DFT results

When La2GaN3 (C2/c) is calculated with r²SCAN, the electron effective mass along the b axis is 0.94 mₑ, the effective mass of electrons at an angle of 19° to the normal of the (100) plane is 1.1 mₑ and the conduction-band effective mass at 19° from the c axis is 1.6 mₑ.
When Li4Sc3PuSe8 (R-3m) is calculated with r²SCAN, the in-plane (ab) electron effective mass is 3.5 mₑ and the conduction-band effective mass along c is 15 mₑ.
We ran r2SCAN+U on Lu₂V₂O₇ (P1) and found that its effective mass of electrons at an angle of 25° to the normal of the (100) plane is 5.4 mₑ, its effective mass m_n* for electrons 12° away from [111̄] is 6.8 mₑ and its effective mass m_n* for electrons 16° away from [011] is 18 mₑ.
We ran r2SCAN+rVV10 on Ba3Ag3InTe6 (Cmc21) and found that its a-axis electron effective mass is 0.14 mₑ, its electron effective mass along the b axis is 0.39 mₑ and its conduction-band effective mass along c is 0.47 mₑ.